First-principles data

With r²SCAN+U, we obtain for VOF (vanadium(III) oxyfluoride) (#11) a volume of 12.1 Å³ per atom.

With DFT-r2SCAN, we obtain for Ba4Nb3O10 (#139) a resistivity at 300 K of a square wire 8 nm wide in r2SCAN, with any correction for spin-orbit coupling of 23.0 μΩ cm, a Drude lifetime of the electrons at 300 K in r2SCAN, with any correction for spin-orbit coupling of 20.0 fs, a phonon-limited resistivity at 77 K by Ziman's formula in r2SCAN, with any correction for spin-orbit coupling of 1.37 μΩ cm, a plasma energy in r2SCAN, with any correction for spin-orbit coupling of 3.48 eV, a rise of the phonon-limited resistivity with temperature at 300 K in r2SCAN, with any correction for spin-orbit coupling of 0.476 % per K and a ratio of the highest to the lowest resistivity by direction of 7.90.

Calculations on Be3P2 (I-42d) with r²SCAN+rVV10 yield a calculated band gap of 1.09 eV.

Calculations on beta-selenium(IV) oxide with HSE06+D3 yield a calculated band gap of 5.30 eV.

Calculations on Ba6Ni5O15 (#155) with r²SCAN+U (remark: the magnetic order is undecided) yield a largest atomic moment of 1.69 μB, a magnetisation of 0.06 T and a lead of parallel spins over the best other order of 0.0 meV per magnetic atom.

Calculations on CuAuAl2Te4 (#82) (temperature: 300) with DFT-r2SCAN yield a lattice thermal conductivity in its best direction at 300 K by the Boltzmann equation in r2SCAN of 1.35 W/(m K), a mean lattice thermal conductivity with one isotope of each element at 300 K by the Boltzmann equation in r2SCAN of 1.24 W/(m K), a share of the heat-carrying phonons' scattering that is by four-phonon collisions at 300 K by the Boltzmann equation in r2SCAN of 28.1 %, a free path beyond which half of the heat is carried at 300 K by the Boltzmann equation in r2SCAN of 31.5 nm, a lattice thermal conductivity along a at 300 K by the Boltzmann equation in r2SCAN of 1.35 W/(m K) and a lattice thermal conductivity along b at 300 K by the Boltzmann equation in r2SCAN of 1.35 W/(m K).

Calculations on K22CaCu8O16 (#5) with r²SCAN+U yield a calculated band gap of 2.24 eV.

Calculations on L10 NiCu (#123) with r²SCAN, at 300 K with vibrations yield a volume at 300 K with vibrations by r2SCAN of 11.04 Å³ per atom.